Computed values

Crystal	Functional	Work of separation [J/m²]	Shortest distance across [Å]	Contact potential [eV]
Pm-3m FeCo(110)/P6_3/mmc tantalum disulfide (0001) interface, coincidence cell 2	r²SCAN+rVV10	2.21	2.21	-1.10